First-principles data

Crystal, System, Theory, Remark, Result
amorphous HfO2 with 6.7 OH per nm², "tetrakis(dimethylamido)hafnium adsorbed on a full inhibitor layer of p-toluidine (bound by toluidine + OH* → C7H8N* + H2O; 4.2 per nm²), less one molecule per cell,, 1.19 nm² cell", r²SCAN+rVV10, one patch of a glass that a learned potential made, closest approach of the molecule's Hf to any inhibitor H atom 3.00 angstrom; precursor Hf height relative to the top of the undisturbed layer (highest heavy atom) 1.2 angstrom; sum of the Bader net atomic charges over the adsorbed molecule 0.01 e
bare TiN(100) slab, "reaction Mo(CO)6 → Mo(CO)5* + CO* at a full inhibitor layer of 3-hexyne (bound by hexyne → C6H9* + ½ H2; 2.8 per nm²), 1.78 nm² cell", r²SCAN+rVV10, not checked against measurements; its electronic state is in doubt, energy change of reaction from isolated reactants to adsorbed products 0.10 eV
"methylated amorphous SiO2 (a model of SiOCH), with 2.8 Si-CH3 and 1.4 OH per nm²", "reaction CCTBA → Co2(CO)5(C6H10)* + CO (CCTBA = dicobalt hexacarbonyl tert-butylacetylene) at a full inhibitor layer of (dimethylamino)trimethylsilane (bound by SiMe3(NMe2) + H* → SiC3H9* + C2H7N; 0.7 per nm²), 1.45 nm² cell", HSE06-D3(BJ)//r²SCAN+rVV10, not checked against measurements; its electronic state is in doubt; one patch of a glass that a learned potential made; the slab may have a lower form, "transition-state energy relative to the separated reactants 1.35 eV; ETS − EIS, with the adsorbed state as initial state (IS) 2.19 eV; transition-state destabilization by the inhibitor (positive if raised), inhibited minus uninhibited surface at their respective best sites 0.85 eV"
clean tungsten (110) surface, "reaction Mo(C6H6)2 → C12H11Mo* + H* (by C-H scission) at a full inhibitor layer of butanethiol (bound by BuSH → C4H9S* + ½ H2; 6.1 per nm²), less one molecule per cell,, 1.48 nm² cell, gas at 10 Pa", transition-state theory on optB88-vdW//r²SCAN+rVV10, "not checked against measurements; a structure isn't fully relaxed; from a constrained structure, not a true saddle; the inhibitors move aside, over an unknown barrier; the reference layer relaxed to a lower form; the top may be a constrained point on the way into the layer; with estimated vibrations", log10 γ (γ = reaction probability per collision) at 250 °C -17.3
bare Ru(0001), "reaction [C3H4F3S]* + Ru(EtCp)2 → EtCp* + [C3H4F3S]Ru(EtCp) (Ru(EtCp)2 = bis(ethylcyclopentadienyl)ruthenium) at a full inhibitor layer of CF3C2H4SH (bound by CF3C2H4SH → C3H4SF3* + ½ H2; 5.7 per nm²), 1.57 nm² cell, gas at 10 Pa", transition-state theory on rev-vdW-DF2//r²SCAN+rVV10, "not checked against measurements; an inhibitor lifts off the surface, over an unknown barrier; from a constrained structure, not a true saddle; includes a rearrangement of the surface; its electronic state is in doubt; the top may be a constrained point on the way into the layer; with estimated vibrations", log10(k/s⁻¹) from the adsorbed state at 250 °C -58.1
clean copper (111) surface, "reaction [C4H9S]* + AlHMe2 → Me* + [C4H9S]AlHMe (AlHMe2 = hydridodimethylaluminium) at a full inhibitor layer of butanethiol (bound by BuSH → C4H9S* + ½ H2; 6.1 per nm²), 1.48 nm² cell, gas at 10 Pa", transition-state theory on optB88-vdW//r²SCAN+rVV10, "not checked against measurements; from a constrained structure, not a true saddle; the top may be a constrained point on the way into the layer; with estimated vibrations", Arrhenius activation energy referenced to the adsorbed state at 250 °C 2.21 eV; log10(k/s⁻¹) from the adsorbed state at 250 °C -8.6; log10 γ (γ = reaction probability per collision) at 250 °C -21.4